Formula  Space group  Case  Method  Result
Sr2In6Si  P-3m1  -  r2SCAN  volume per atom 27.1 A^3/atom
NiAlCl6  C2/m  +3% biaxial strain in the (100) plane  r2SCAN+rVV10  magnetic moment per atom 0.12 μB per atom